Relaxed structures from a DFT study of Sn on W's site beside an adatom of H in free-standing monolayer 2H-WS2

They can include metastable forms and reference structures, such as a clean host or a free molecule. Learned potentials proposed many of the starting structures, and made any amorphous part.

A slab (HS72SnW35, charge -1), relaxed in HSE06:
109
Lattice="18.9535 0 0 -9.4768 16.4142 0 0 0 19" pbc="T T F"
S -7.608 15.411 7.705
S 7.611 15.414 7.709
S 9.477 12.723 7.833
S 6.336 1.832 7.936
S 9.477 1.825 7.936
S 12.618 1.832 7.937
S 4.741 4.577 7.944
S 7.898 4.561 7.931
S 11.055 4.561 7.932
S 14.212 4.577 7.945
S -3.149 7.298 7.937
S 3.149 7.298 7.936
S 6.31 7.289 7.919
S 9.477 7.287 7.911
S 12.643 7.289 7.92
S -4.711 10.011 7.907
S -1.567 10.019 7.929
S 1.568 10.019 7.929
S 4.711 10.011 7.907
S 7.881 10.007 7.883
S 11.073 10.007 7.883
S -6.243 12.709 7.851
S 6.244 12.71 7.852
S -3.123 12.75 7.912
S 0 12.755 7.926
S 3.124 12.751 7.912
S -4.638 15.495 7.887
S -1.554 15.497 7.927
S 1.554 15.497 7.928
S 4.639 15.495 7.888
S 3.176 1.882 7.952
S 15.776 1.883 7.953
S -1.576 4.577 7.968
S 1.576 4.576 7.968
S 0 7.285 7.962
S -0.001 1.863 8.109
Sn 9.482 16.059 9.106
W 3.288 0.023 9.429
W 15.665 0.024 9.431
W -6.296 10.929 9.445
W 6.297 10.929 9.445
W 9.477 10.929 9.417
W -7.839 13.592 9.371
W 7.841 13.592 9.371
W -4.71 13.664 9.448
W 4.711 13.664 9.449
W 7.907 2.742 9.493
W 11.046 2.742 9.494
W 4.764 2.751 9.501
W 14.189 2.751 9.502
W -3.163 5.499 9.511
W 0 5.483 9.54
W 3.163 5.499 9.51
W 6.326 5.482 9.491
W 9.477 5.477 9.483
W 12.627 5.482 9.492
W -4.736 8.21 9.482
W -1.581 8.215 9.504
W 1.581 8.214 9.503
W 4.737 8.21 9.481
W 7.896 8.207 9.462
W 11.058 8.207 9.462
W -3.147 10.935 9.477
W 0 10.939 9.492
W 3.148 10.935 9.477
W -1.566 13.672 9.485
W 1.567 13.672 9.485
W -3.122 16.403 9.485
W 0 16.412 9.495
W 3.122 16.403 9.486
W 1.657 2.813 9.571
W 17.295 2.814 9.572
S 9.477 12.771 10.931
S -7.825 15.491 10.91
S 7.831 15.495 10.907
S 7.904 4.57 11.048
S 11.048 4.57 11.048
S 6.328 7.311 11.037
S 9.477 7.311 11.027
S 12.625 7.311 11.038
S -4.741 10.036 11.03
S 4.742 10.036 11.029
S 7.903 10.043 10.998
S 11.051 10.043 10.998
S -6.311 12.756 10.992
S -3.157 12.76 11.03
S 3.157 12.76 11.03
S 6.312 12.756 10.992
S -4.701 15.48 11.026
S 4.701 15.48 11.027
S 3.221 1.805 11.051
S 6.342 1.821 11.051
S 9.476 1.826 11.054
S 12.611 1.821 11.052
S 15.732 1.805 11.053
S -1.619 4.633 11.113
S 1.619 4.633 11.112
S 4.759 4.578 11.058
S 14.194 4.579 11.059
S -3.172 7.322 11.06
S 0 7.321 11.073
S 3.172 7.321 11.06
S -1.581 10.039 11.053
S 1.582 10.039 11.053
S 0 12.76 11.05
S -1.567 15.491 11.053
S 1.566 15.491 11.054
H -0.005 0.765 11.295
S -0.002 2.121 11.279

A slab (HS72SnW35, charge -2, net moment 1 μB), relaxed in r2SCAN+rVV10:
109
Lattice="19.0199 0 0 -9.5099 16.4717 0 0 0 19" pbc="T T F"
S -0.026 2.054 7.363
S 1.592 4.649 7.449
S -7.743 15.421 7.363
S -4.687 15.525 7.448
S 7.748 15.454 7.449
S 3.181 1.836 7.46
S 6.353 1.825 7.472
S 9.512 1.827 7.487
S 12.668 1.823 7.497
S 15.827 1.828 7.504
S -1.607 4.648 7.466
S 4.758 4.587 7.472
S 7.926 4.575 7.483
S 11.093 4.574 7.492
S 14.257 4.583 7.496
S -3.175 7.339 7.488
S 3.169 7.343 7.478
S 6.339 7.322 7.487
S 9.508 7.318 7.492
S 12.678 7.319 7.495
S -0.003 7.353 7.48
S -4.741 10.051 7.488
S -1.579 10.068 7.486
S 1.581 10.072 7.486
S 4.74 10.06 7.488
S 7.914 10.058 7.497
S 11.098 10.054 7.495
S -6.287 12.755 7.465
S -3.143 12.791 7.48
S 0.004 12.803 7.486
S 3.153 12.801 7.496
S 6.298 12.778 7.486
S 9.497 12.792 7.503
S -1.565 15.543 7.478
S 1.573 15.546 7.489
S 4.706 15.536 7.486
Sn 0.099 0.055 8.823
W 4.758 2.746 9.022
W 7.924 2.743 9.042
W -1.64 2.84 9.025
W 1.623 2.839 9.005
W -0.001 5.526 9.036
W 3.166 5.519 9.034
W 6.338 5.49 9.041
W 1.585 8.25 9.048
W 4.749 8.235 9.049
W -7.87 13.63 9.025
W -4.724 13.706 9.036
W -1.572 13.718 9.048
W -6.239 16.456 9.005
W -3.147 16.453 9.034
W -0.003 16.465 9.05
W 11.088 2.744 9.054
W 14.253 2.749 9.056
W -3.172 5.523 9.052
W 9.506 5.487 9.051
W 12.674 5.491 9.056
W -4.753 8.236 9.057
W -1.588 8.25 9.052
W 7.921 8.229 9.054
W 11.093 8.229 9.056
W -6.312 10.962 9.052
W -3.158 10.97 9.052
W 0 10.98 9.054
W 3.158 10.971 9.057
W 6.309 10.963 9.059
W 9.508 10.968 9.055
W 7.864 13.632 9.068
W 1.571 13.72 9.057
W 4.728 13.71 9.064
W 3.14 16.452 9.06
W 6.228 16.465 9.068
S 3.164 1.826 10.556
S 6.335 1.825 10.592
S 9.5 1.828 10.61
S 12.666 1.828 10.616
S 15.848 1.849 10.601
S -0.003 1.953 10.576
S -1.587 4.623 10.613
S 1.59 4.614 10.601
S 4.749 4.572 10.592
S 7.917 4.57 10.606
S 11.088 4.574 10.616
S 14.261 4.584 10.614
S -3.169 7.335 10.621
S 0.001 7.338 10.611
S 3.167 7.326 10.61
S 6.334 7.312 10.61
S 9.506 7.314 10.615
S 12.677 7.318 10.618
S 4.737 10.048 10.622
S -4.741 10.058 10.621
S -1.58 10.068 10.62
S 1.578 10.064 10.62
S 7.917 10.054 10.616
S 11.102 10.057 10.614
S -6.3 12.784 10.613
S -3.153 12.802 10.611
S -0.004 12.804 10.62
S 3.145 12.796 10.625
S 6.292 12.762 10.639
S 9.526 12.799 10.6
S -7.818 15.491 10.576
S -4.718 15.54 10.6
S -1.581 15.549 10.61
S 1.561 15.548 10.622
S 4.689 15.538 10.639
S 7.823 15.497 10.69
H 6.96 14.998 11.637

A slab (HS72SnW35, charge -2, net moment 1 μB), relaxed in r2SCAN+rVV10:
109
Lattice="19.0199 0 0 -9.5099 16.4717 0 0 0 19" pbc="T T F"
S 0.027 2.086 7.679
S 7.717 15.405 7.679
S 12.665 1.824 7.835
S 15.836 1.838 7.81
S 1.611 4.649 7.829
S 11.094 4.576 7.85
S 14.263 4.591 7.835
S -1.592 4.655 7.808
S -3.169 7.347 7.847
S 0.004 7.357 7.849
S 3.14 12.79 7.849
S 6.289 12.752 7.829
S -7.736 15.447 7.809
S 1.563 15.542 7.847
S 4.682 15.523 7.808
S 3.2 1.824 7.866
S 6.354 1.824 7.866
S 9.508 1.826 7.856
S 4.764 4.584 7.862
S 7.929 4.574 7.86
S 3.175 7.341 7.857
S 6.342 7.32 7.864
S 9.513 7.318 7.86
S 12.683 7.324 7.856
S -4.739 10.063 7.862
S -1.582 10.076 7.861
S 1.578 10.07 7.859
S 4.74 10.051 7.857
S 7.922 10.053 7.862
S 11.108 10.057 7.866
S -6.302 12.782 7.865
S -3.161 12.806 7.878
S -0.007 12.804 7.861
S 9.53 12.788 7.866
S -4.71 15.538 7.865
S -1.574 15.545 7.862
Sn 18.926 0.055 9.071
W 3.272 0.004 9.445
W 7.934 2.745 9.422
W 11.098 2.744 9.408
W 14.263 2.746 9.381
W -1.618 2.833 9.351
W 1.64 2.83 9.377
W 4.771 2.751 9.422
W -3.165 5.518 9.398
W 0.002 5.524 9.399
W 3.173 5.522 9.418
W 6.347 5.492 9.423
W 9.515 5.488 9.419
W 12.683 5.489 9.408
W -4.748 8.236 9.42
W 1.589 8.25 9.423
W 4.753 8.237 9.426
W 7.928 8.229 9.423
W 11.099 8.228 9.422
W -1.585 8.25 9.419
W -6.312 10.962 9.432
W -3.16 10.972 9.434
W 0 10.981 9.428
W 3.16 10.971 9.423
W 6.314 10.963 9.418
W 9.513 10.964 9.422
W 7.879 13.636 9.377
W 11.142 13.636 9.445
W -4.737 13.716 9.446
W -1.572 13.722 9.434
W 1.573 13.719 9.419
W 4.727 13.708 9.399
W -3.14 16.457 9.432
W 0.004 16.465 9.42
W 3.149 16.453 9.398
W 6.248 16.457 9.351
S 15.863 1.823 10.906
S 0.005 1.929 10.915
S 7.842 15.503 10.915
S 6.355 1.833 10.986
S 9.523 1.83 10.978
S 12.691 1.825 10.954
S 3.173 1.858 10.968
S -1.587 4.602 10.957
S 1.586 4.611 10.971
S 4.759 4.586 10.981
S 7.933 4.575 10.984
S 11.105 4.57 10.973
S 14.275 4.568 10.954
S -3.165 7.323 10.979
S 0 7.333 10.979
S 3.17 7.333 10.99
S 6.344 7.319 10.986
S 9.515 7.314 10.984
S 12.686 7.31 10.978
S -4.739 10.047 10.995
S -1.578 10.063 10.994
S 1.582 10.068 10.992
S 4.744 10.06 10.99
S 7.918 10.057 10.981
S 11.1 10.052 10.986
S -6.299 12.755 11.017
S -3.149 12.799 11.002
S 0.006 12.806 10.994
S 3.159 12.805 10.979
S 6.31 12.793 10.971
S 9.488 12.795 10.968
S -4.686 15.549 11.017
S 4.732 15.545 10.957
S -1.561 15.552 10.995
S 1.586 15.552 10.979
S -7.684 15.417 11.161
H -8.865 16.101 11.321

A slab (HS72SnW35, net moment 1 μB), relaxed in r2SCAN+rVV10:
109
Lattice="19.0199 0 0 -9.5099 16.4717 0 0 0 19" pbc="T T F"
S 3.198 1.838 7.94
S 6.354 1.831 7.936
S 9.5 1.834 7.935
S 12.641 1.839 7.935
S 15.759 1.881 7.91
S -0.018 1.956 7.904
S -1.608 4.614 7.926
S 1.591 4.604 7.929
S 4.759 4.584 7.938
S 7.92 4.582 7.936
S 11.078 4.586 7.935
S 14.236 4.603 7.935
S -3.173 7.329 7.933
S 0 7.327 7.937
S 3.17 7.327 7.934
S 6.337 7.325 7.935
S 9.503 7.327 7.937
S 12.671 7.33 7.934
S -4.735 10.048 7.934
S -1.573 10.059 7.933
S 1.586 10.063 7.934
S 4.746 10.058 7.935
S 7.923 10.067 7.937
S 11.096 10.063 7.935
S -6.265 12.751 7.918
S -3.135 12.794 7.934
S 0.009 12.803 7.933
S 3.156 12.806 7.937
S 6.293 12.782 7.921
S -7.749 15.441 7.9
S -4.684 15.537 7.925
S -1.562 15.549 7.932
S 7.824 15.502 7.936
S 1.573 15.554 7.933
S 4.707 15.555 7.924
S 9.516 12.822 7.96
Sn 0.177 0.008 9.5
W 3.291 0.003 9.5
W 9.512 0.001 9.5
W 12.651 0.001 9.5
W 15.749 0.021 9.5
H 17.256 1.007 9.5
W 1.643 2.802 9.5
W 4.773 2.751 9.5
W 7.925 2.751 9.5
W 11.071 2.756 9.5
W 14.205 2.778 9.5
W 17.363 2.819 9.5
W -0.008 5.5 9.5
W 3.169 5.506 9.5
W 6.34 5.499 9.5
W 9.5 5.498 9.5
W 12.658 5.508 9.5
W 15.834 5.511 9.5
W -1.584 8.238 9.5
W 1.587 8.238 9.5
W 4.751 8.235 9.5
W 7.918 8.24 9.5
W 11.091 8.239 9.5
W 14.265 8.23 9.5
W -6.314 10.954 9.5
W -3.15 10.968 9.5
W 0.006 10.975 9.5
W 3.164 10.976 9.5
W 6.324 10.972 9.5
W 9.512 10.976 9.5
W -7.811 13.629 9.5
W -4.71 13.702 9.5
W -1.563 13.719 9.5
W 1.58 13.725 9.5
W 4.733 13.725 9.5
W 7.845 13.659 9.5
W -3.133 16.461 9.5
S 9.516 12.822 11.041
S 3.198 1.838 11.059
S 6.354 1.831 11.064
S 9.5 1.834 11.065
S 12.641 1.839 11.065
S 15.758 1.881 11.089
S -0.018 1.957 11.096
S -1.608 4.614 11.074
S 1.591 4.604 11.07
S 4.759 4.584 11.062
S 7.92 4.582 11.064
S 11.078 4.586 11.065
S 14.236 4.603 11.065
S -3.173 7.328 11.066
S 0 7.327 11.062
S 3.17 7.327 11.066
S 6.337 7.325 11.065
S 9.503 7.327 11.063
S 12.671 7.33 11.066
S -4.735 10.048 11.066
S -1.573 10.059 11.067
S 1.586 10.063 11.066
S 4.746 10.058 11.065
S 7.923 10.067 11.063
S 11.096 10.062 11.065
S -6.265 12.751 11.082
S -3.135 12.794 11.066
S 0.009 12.803 11.067
S 3.156 12.806 11.064
S 6.293 12.782 11.079
S -7.749 15.441 11.1
S -4.684 15.537 11.075
S -1.562 15.549 11.068
S 7.824 15.502 11.064
S 1.573 15.554 11.067
S 4.707 15.556 11.076

A slab (HS72SnW35, net moment 1 μB), relaxed in HSE06:
109
Lattice="18.9535 0 0 -9.4768 16.4142 0 0 0 19" pbc="T T F"
S 3.188 1.836 7.943
S 6.332 1.825 7.938
S 9.467 1.828 7.939
S 12.596 1.832 7.944
S -0.022 1.946 7.915
S 15.701 1.874 7.924
S -1.604 4.596 7.931
S 1.583 4.587 7.933
S 4.741 4.57 7.939
S 7.892 4.567 7.937
S 11.039 4.57 7.939
S 14.186 4.585 7.942
S -3.163 7.302 7.936
S -0.001 7.3 7.941
S 3.157 7.302 7.936
S 6.313 7.301 7.937
S 9.468 7.302 7.939
S 12.626 7.304 7.936
S -4.72 10.013 7.935
S -1.569 10.024 7.935
S 1.579 10.028 7.938
S 4.726 10.024 7.94
S 7.892 10.034 7.941
S 11.056 10.029 7.937
S -6.243 12.708 7.918
S 6.266 12.738 7.929
S -3.126 12.751 7.936
S 0.009 12.759 7.938
S 3.144 12.763 7.944
S -7.725 15.388 7.905
S -4.67 15.485 7.927
S -1.557 15.495 7.935
S 1.567 15.5 7.94
S 4.689 15.502 7.936
S 9.48 12.78 7.967
S 7.793 15.449 7.952
Sn 0.183 0.012 9.503
W 3.28 0.009 9.498
W 9.477 0.002 9.501
W 12.604 0.001 9.506
W 15.689 0.023 9.508
H 17.196 1.002 9.509
W 4.757 2.744 9.497
W 7.897 2.743 9.498
W 11.031 2.747 9.501
W 1.639 2.792 9.5
W 14.153 2.769 9.505
W 17.298 2.811 9.504
W -0.01 5.48 9.5
W 3.156 5.488 9.497
W 6.317 5.481 9.496
W 9.465 5.48 9.497
W 12.613 5.49 9.499
W 15.778 5.492 9.501
W -1.58 8.209 9.498
W 1.58 8.21 9.498
W 4.733 8.206 9.498
W 7.889 8.212 9.498
W 11.051 8.212 9.497
W 14.214 8.202 9.497
W -6.293 10.917 9.497
W -3.141 10.93 9.496
W 0.004 10.937 9.499
W 3.15 10.938 9.501
W 6.299 10.933 9.502
W 9.477 10.937 9.499
W -7.78 13.58 9.499
W 7.811 13.61 9.504
W -4.696 13.655 9.497
W -1.559 13.672 9.498
W 1.572 13.677 9.503
W 4.713 13.676 9.506
W -3.123 16.404 9.497
S 9.484 12.778 11.034
S 3.191 1.836 11.053
S 6.331 1.825 11.056
S 9.464 1.829 11.061
S 12.593 1.835 11.065
S -0.018 1.949 11.092
S 15.701 1.877 11.089
S -1.603 4.6 11.072
S 1.586 4.588 11.065
S 4.742 4.57 11.054
S 7.891 4.567 11.057
S 11.037 4.573 11.059
S 14.184 4.59 11.062
S -3.163 7.305 11.06
S -0.001 7.301 11.056
S 3.157 7.301 11.06
S 6.314 7.3 11.057
S 9.468 7.302 11.055
S 12.625 7.306 11.059
S -4.72 10.014 11.057
S -1.571 10.025 11.06
S 1.577 10.027 11.061
S 4.726 10.021 11.061
S 7.894 10.031 11.058
S 11.058 10.028 11.057
S -6.242 12.707 11.076
S 6.267 12.734 11.08
S -3.127 12.75 11.058
S 0.005 12.757 11.062
S 3.141 12.76 11.063
S -7.72 15.387 11.095
S 7.797 15.448 11.06
S -4.669 15.485 11.067
S -1.56 15.495 11.062
S 1.563 15.5 11.066
S 4.687 15.501 11.079

A slab (HS72SnW35, charge +1), relaxed in rev-vdW-DF2:
109
Lattice="19.0394 0 0 -9.5197 16.4886 0 0 0 19" pbc="T T F"
S -0.08 2.163 7.221
S -7.686 15.338 7.219
S 3.223 1.861 7.349
S 6.38 1.833 7.419
S 4.777 4.609 7.418
S -1.636 4.698 7.413
S 1.604 4.68 7.384
S -0.003 7.375 7.445
S 3.181 7.362 7.444
S -6.269 12.723 7.413
S -3.134 12.799 7.445
S -4.664 15.538 7.384
S -1.554 15.562 7.445
S 9.527 1.831 7.458
S 12.676 1.83 7.483
S 15.824 1.809 7.494
S 7.942 4.585 7.45
S 11.1 4.579 7.471
S 14.255 4.588 7.47
S 6.35 7.335 7.458
S 9.516 7.323 7.471
S 12.687 7.325 7.471
S -3.187 7.354 7.464
S -4.744 10.051 7.464
S -1.576 10.082 7.462
S 1.591 10.091 7.467
S 4.754 10.076 7.477
S 7.923 10.063 7.482
S 11.101 10.051 7.469
S 0.015 12.821 7.467
S 3.171 12.823 7.496
S 6.308 12.8 7.493
S 9.478 12.8 7.493
S 1.584 15.568 7.478
S 4.719 15.552 7.493
S 7.863 15.533 7.646
Sn 0.345 0.199 8.624
W 3.274 0.002 8.909
W 1.638 2.835 8.909
W 9.515 0.003 9.041
W 7.934 2.749 9.021
W 4.775 2.757 8.969
W -1.644 2.885 8.975
W -3.195 5.53 9.039
W -0.004 5.534 8.998
W 3.179 5.52 8.999
W 6.348 5.497 9.021
W 9.513 5.492 9.043
W 4.76 8.239 9.04
W 7.926 8.231 9.05
W -1.588 8.259 9.039
W 1.59 8.256 9.033
W -6.327 10.957 9.038
W -3.161 10.984 9.039
W 0.003 10.994 9.047
W -7.843 13.623 8.975
W -4.729 13.718 8.998
W -1.575 13.737 9.033
W -3.15 16.482 9
W 11.092 2.749 9.05
W 14.256 2.763 9.055
W 12.681 5.501 9.051
W 11.104 8.231 9.05
W 14.275 8.242 9.05
W 3.167 10.984 9.06
W 6.33 10.97 9.069
W 9.521 10.964 9.055
W 7.853 13.617 9.122
W 1.576 13.739 9.06
W 4.741 13.73 9.091
W 3.145 16.486 9.07
W 6.2 16.481 9.122
S 3.165 1.827 10.499
S -0.047 1.909 10.46
S -7.889 15.493 10.46
S 6.331 1.833 10.573
S 9.499 1.835 10.618
S 12.67 1.847 10.636
S 15.87 1.879 10.611
S -1.589 4.644 10.599
S 1.592 4.585 10.555
S 4.752 4.566 10.573
S 7.92 4.573 10.607
S 11.092 4.581 10.626
S 14.267 4.598 10.628
S -3.174 7.345 10.625
S 0.005 7.336 10.602
S 3.17 7.319 10.605
S 6.339 7.308 10.617
S 9.513 7.315 10.625
S 12.688 7.326 10.631
S 4.743 10.046 10.636
S 7.935 10.049 10.635
S -4.746 10.068 10.625
S -1.583 10.079 10.624
S 1.579 10.068 10.628
S 11.116 10.056 10.627
S -6.293 12.791 10.598
S -3.164 12.825 10.603
S -0.011 12.822 10.628
S 3.143 12.807 10.647
S 9.562 12.804 10.611
S -4.753 15.575 10.555
S -1.596 15.575 10.606
S 1.552 15.574 10.636
S 6.285 12.75 10.693
S 7.83 15.513 10.711
S 4.664 15.557 10.693
H 7.095 15.089 11.781

A slab (HS72SnW35, net moment 1 μB), relaxed in rev-vdW-DF2:
109
Lattice="19.0394 0 0 -9.5197 16.4886 0 0 0 19" pbc="T T F"
S -0.082 2.155 7.24
S -7.694 15.341 7.24
S 6.377 1.831 7.428
S 3.217 1.859 7.363
S 4.773 4.609 7.428
S -1.636 4.696 7.422
S 1.6 4.682 7.391
S -6.271 12.726 7.423
S -4.666 15.535 7.392
S 9.526 1.831 7.467
S 12.675 1.829 7.491
S 15.816 1.815 7.5
S 7.94 4.586 7.459
S 11.101 4.58 7.48
S 14.258 4.592 7.48
S 6.348 7.337 7.467
S 9.516 7.326 7.48
S 12.688 7.327 7.482
S -3.186 7.357 7.472
S -0.004 7.375 7.455
S 3.178 7.363 7.453
S -4.742 10.053 7.472
S -1.576 10.083 7.47
S 1.589 10.092 7.474
S 4.752 10.079 7.484
S 7.92 10.065 7.491
S 11.104 10.055 7.48
S -3.135 12.799 7.455
S 0.014 12.821 7.474
S 3.171 12.825 7.502
S 6.31 12.806 7.496
S 9.479 12.793 7.5
S -1.555 15.561 7.452
S 1.584 15.567 7.483
S 4.724 15.553 7.496
S 7.884 15.546 7.657
Sn 0.346 0.2 8.655
W 1.636 2.842 8.921
W -6.241 16.486 8.921
W 9.515 0 9.047
W 7.933 2.749 9.028
W 4.771 2.756 8.977
W -1.655 2.881 8.985
W -3.189 5.537 9.047
W -0.005 5.534 9.008
W 3.175 5.523 9.008
W 6.346 5.498 9.028
W 9.513 5.494 9.05
W 4.757 8.242 9.047
W -1.589 8.262 9.048
W 1.589 8.259 9.04
W -6.32 10.96 9.048
W -3.16 10.984 9.048
W -7.852 13.617 8.986
W -4.73 13.718 9.008
W -1.574 13.737 9.04
W -3.15 16.478 9.008
W 15.726 -0.001 9.122
W 11.091 2.749 9.057
W 14.255 2.763 9.061
W 12.681 5.502 9.058
W -4.762 8.244 9.059
W 7.925 8.233 9.057
W 11.104 8.233 9.059
W 0.003 10.995 9.054
W 3.165 10.986 9.066
W 6.325 10.975 9.074
W 9.519 10.966 9.062
W 7.861 13.623 9.122
W 1.576 13.739 9.066
W 4.742 13.732 9.095
W 3.146 16.48 9.074
S 3.163 1.827 10.506
S -0.048 1.907 10.474
S -7.891 15.495 10.475
S 6.329 1.832 10.579
S 9.499 1.834 10.622
S 12.67 1.843 10.64
S 15.865 1.882 10.616
S -1.589 4.642 10.609
S 1.589 4.588 10.567
S 4.75 4.567 10.579
S 7.918 4.573 10.612
S 11.092 4.581 10.631
S 14.269 4.6 10.633
S -3.172 7.348 10.634
S 0.004 7.337 10.61
S 3.169 7.322 10.612
S 6.337 7.311 10.622
S 9.512 7.317 10.631
S 12.689 7.327 10.637
S -4.743 10.069 10.634
S -1.581 10.081 10.632
S 1.579 10.071 10.635
S 4.742 10.05 10.642
S 7.93 10.053 10.64
S 11.117 10.059 10.633
S -6.295 12.793 10.609
S -3.164 12.826 10.61
S -0.01 12.823 10.634
S 9.561 12.802 10.616
S -4.752 15.573 10.567
S -1.595 15.574 10.612
S 1.554 15.572 10.641
S 3.145 12.81 10.651
S 6.289 12.759 10.695
S 7.843 15.523 10.705
S 4.673 15.558 10.695
H 7.091 15.088 11.76

A slab (HS72SnW35, charge -1), relaxed in rev-vdW-DF2:
109
Lattice="19.0394 0 0 -9.5197 16.4886 0 0 0 19" pbc="T T F"
S -0.068 2.132 7.267
S -7.707 15.364 7.268
S 3.201 1.848 7.387
S 6.371 1.828 7.432
S 4.769 4.603 7.432
S -1.63 4.681 7.427
S 1.598 4.679 7.396
S -6.281 12.737 7.427
S -4.668 15.533 7.396
S 9.525 1.828 7.464
S 12.674 1.826 7.484
S 15.812 1.824 7.487
S 7.937 4.583 7.458
S 11.102 4.579 7.476
S 14.262 4.592 7.478
S 6.346 7.335 7.464
S 9.517 7.325 7.476
S 12.69 7.327 7.479
S -3.183 7.354 7.469
S -0.004 7.371 7.455
S 3.176 7.361 7.452
S -4.742 10.055 7.469
S -1.577 10.082 7.467
S 1.588 10.091 7.469
S 4.751 10.079 7.476
S 7.919 10.063 7.484
S 11.107 10.055 7.478
S -3.138 12.799 7.455
S 0.013 12.819 7.469
S 3.172 12.824 7.493
S 6.32 12.809 7.491
S 9.486 12.782 7.488
S -1.556 15.559 7.452
S 1.585 15.564 7.476
S 4.732 15.557 7.491
S 7.905 15.557 7.657
Sn 0.334 0.193 8.725
W 1.627 2.856 8.941
W -6.232 16.47 8.942
W 7.932 2.746 9.027
W 4.767 2.752 8.984
W 17.37 2.864 8.99
W -3.183 5.537 9.045
W -0.003 5.534 9.011
W 3.172 5.524 9.01
W 6.344 5.497 9.027
W 9.513 5.492 9.045
W 4.756 8.245 9.043
W -1.589 8.26 9.045
W 1.587 8.26 9.038
W -6.317 10.963 9.045
W -3.16 10.982 9.045
W 0.003 10.994 9.05
W 11.165 13.611 8.991
W -4.729 13.719 9.011
W -1.573 13.734 9.038
W -3.149 16.474 9.01
W -0.002 16.485 9.043
W 15.745 0.017 9.108
W 11.092 2.748 9.052
W 14.255 2.76 9.056
W 12.682 5.501 9.053
W -4.759 8.245 9.055
W 7.926 8.232 9.052
W 11.105 8.233 9.054
W 3.166 10.987 9.059
W 6.322 10.976 9.065
W 9.517 10.965 9.056
W 7.887 13.628 9.108
W 1.578 13.737 9.059
W 4.743 13.731 9.083
W 3.147 16.476 9.065
S 3.161 1.825 10.515
S -0.035 1.926 10.504
S -7.869 15.496 10.504
S 6.331 1.829 10.58
S 9.501 1.831 10.617
S 12.669 1.838 10.633
S 15.856 1.885 10.616
S -1.59 4.634 10.607
S 1.59 4.604 10.579
S 4.75 4.568 10.58
S 7.919 4.572 10.608
S 11.094 4.58 10.626
S 14.27 4.598 10.626
S -3.172 7.346 10.631
S 0.003 7.34 10.609
S 3.169 7.327 10.61
S 6.336 7.313 10.617
S 9.513 7.317 10.626
S 12.69 7.326 10.631
S -4.743 10.069 10.631
S -1.58 10.08 10.628
S 1.58 10.073 10.629
S 4.743 10.055 10.635
S 7.926 10.053 10.633
S 11.117 10.059 10.627
S -6.301 12.795 10.608
S -3.162 12.822 10.609
S -0.006 12.821 10.629
S 3.15 12.811 10.642
S 9.561 12.789 10.617
S -4.738 15.564 10.58
S -1.59 15.57 10.61
S 1.559 15.569 10.635
S 6.299 12.765 10.677
S 7.852 15.525 10.693
S 4.685 15.561 10.677
H 7.084 15.082 11.733
